First-principles data

With r²SCAN+rVV10, we obtain for the reaction Hf-O + H2S → Hf-SH + H-O of one molecule with one Hf-O bond in HfO₂ (amorphous) (at a typical 2.28 Å Hf–O bond (attacked Hf with CN = 8 to O, leaving O bound to 4 Hf, angles 90°, 97° and 100° to the bond), final state) (remark: a learned potential made the glass; other bonds change too; the molecule falls apart with no barrier) a net atomic charge on the attacked Hf (Bader) of 2.56 e, a Bader charge on the leaving O atom of -1.38 e, a net atomic charge of the molecule's S from Bader analysis of -0.66 e and a Bader effective charge of the H atom that undergoes transfer of 0.63 e.

Calculations on the reaction Hf-O + H2S → Hf-SH + H-O of one molecule with one Hf-O bond in HfSiO₄ (amorphous) (unreacted molecule adjacent to a 2.09 Å bond picked for a low-energy TS, target Hf 6-fold coordinated by O, leaving O 3-fold by Hf at 97° and 151° to the bond) with r²SCAN+rVV10 (remark: a learned potential made the glass) yield a net atomic charge on the attacked Hf (Bader) of 2.55 e, a Bader charge on the leaving O atom of -1.30 e, a net atomic charge of the molecule's S from Bader analysis of -0.28 e and a Bader effective charge of the H atom that undergoes transfer of 0.08 e.

With r²SCAN+rVV10, we obtain for the reaction Hf-O + H2 → Hf-H + H-O of one molecule with one Hf-O bond in HfAl₂O₅ (amorphous) (at one 2.09 Å bond picked for a low transition state, with the attacked Hf bonded to 6 O, and the leaving O to 2 Al and 1 Hf at angles of 99° and 111° to the bond, with the molecule beside it, before it reacts) (remark: a learned potential made the glass) a net atomic charge on the attacked Hf (Bader) of 2.68 e, a Bader charge on the leaving O atom of -1.53 e, a net atomic charge of the molecule's attacking H from Bader analysis of -0.03 e and a Bader effective charge of the H atom that undergoes transfer of 0.01 e.